Computed values

formula	symmetry	case	functional	computed band-gap energy [eV]
Ba<sub>3</sub>Mg<sub>3</sub>In<sub>2</sub>Ga	No. 189	-	HSE06	0.00
Hf<sub>2</sub>Ru<sub>6</sub>C	No. 225	(111) slab, thickness t = 18.3 Å	HSE06	0.00